[PBEsol at r2SCAN's lattice] zircon-type ZrSiO4, fluorine–hydrogen defect pair (F_O–H_i), C1-symmetric defect with net charge 0: bond length H-Si (at the defect) = 1.483 Å, bond length F-H (at the defect) = 2.050 Å